According to HSE06 hybrid DFT, CaZn (P63/mmc) has a density of states within about 0.4 eV of the Fermi level of 0.638 states/eV per atom. At the HSE06+D3 level, La2SnI2 (P-3m1) shows a theoretical smallest direct gap of 0.707 eV. According to AM05, Si(Ge) (next to 6 Os and 3 Sc) in hexagonal OsScGe (P-62m) (1 in 9) has a density of states within about 0.4 eV of the Fermi level of 0.287 states/eV per atom. According to DFT (PBEsol), tetragonal Sn4CoMn (I422) has a density of states within about 0.2 eV of the Fermi level of 0.738 states/eV per atom, a spin polarisation near the Fermi level of -41.66 % and a largest spin moment on one atom of 2.308 μB. According to r2SCAN meta-GGA, neutral Vac(Mg) (6-fold site) in rhombohedral Mg7Ba6 (R-3m) (26-atom cell) has a mean outward shift of the defect site's first shell of neighbours of 0.035 Å and a largest shift of a host atom of 0.117 Å. At the r²SCAN+rVV10 level, Te(Bi) (site 1 of 2) in trigonal SiBi4Se7 (P-3m1) (1 in 12) shows a substitution energy of 1.78 eV. At the DFT (PBEsol) level, trigonal Au2V4CN (P-3m1) (remark: without LO-TO splitting) shows a highest zone-center phonon frequency of 733 cm-1. According to r2SCAN meta-GGA, neutral Vac(Pd) in orthorhombic Pd2PtSc5 (Fmmm) (32-atom cell) has a density of states within about 0.4 eV of the Fermi level of 1.063 states/eV per atom. At the r2SCAN meta-GGA level, Sb(Te) in monoclinic Ga2HgSe2Te2 (C2) (1 in 10) shows a lattice constant a of 8.328 Å, a lattice constant b of 11.33 Å, a lattice constant c of 5.984 Å, a mean distance from the doped site to its 3 nearest neighbours of 2.663 Å and a change in volume per atom of 0.189 %. At the r2SCAN meta-GGA level, tetragonal ScYSi (I4/mmm) shows a density of states within about 0.2 eV of the Fermi level of 1.103 states/eV per atom. At the vdW-DF-cx level, neutral Vac(P) (site 3 of 4) in triclinic In7P4Sb3 (P1) (28-atom cell, from the pure elements) shows a formation energy of 1.95 eV. According to GAM, a neutral Ga vacancy (next to 2 As and 2 Sb) in InGa3As3Sb (Amm2) (32-atom cell) has a theoretical gap between filled and empty levels of 0.000 eV.